First-principles data

EuFeO3 (Pnma), (100) facet, 8.0 Å thick / PET-OMat-S (machine-learned potential) (remark: not the ground state) / surface energy σ 0.88 J/m²
Ti2AlN MAX phase, (10-10) facet, 7.7 Å thick / DFT-r2SCAN / surface energy σ 2.71 J/m²